First-principles data

Li₄TeO₅ (I4/m, #87) by DD-r²SCANH with spin-orbit coupling -> DD-r2SCANH minimum direct gap minus fundamental gap 0.32 eV